DD-r2SCANH with spin-orbit coupling run on monoclinic Ba2TlSbO6 (C2/m) finished: calculated Eg = 2.0 eV
DFT-HSE06 run on trigonal SiBO3Cl (P-3) finished: calculated Eg = 7.6 eV
DFT-HSE06 run on tetragonal Pb2CaF6 (I4/mmm) finished: calculated Eg = 5.8 eV
DFT-r2SCAN run on orthorhombic BeTi2ScC4 (Immm) finished: calculated Eg = 0.0 eV
HSEsol run on ZnSe finished: calculated Eg = 2.4 eV; vs experiment: band gap = 2.82 eV (zincblende, 0 K)
DFT-HSE06 run on monoclinic BaSi3O7 (C2) finished: calculated Eg = 6.2 eV
an optimally tuned hybrid with spin-orbit coupling run on orthorhombic MoNbCsO6 (Ima2) finished: calculated Eg = 4.4 eV
r2SCAN+rVV10 run on tetragonal Rb2CsI2Br (I4/mmm) finished: calculated Eg = 4.4 eV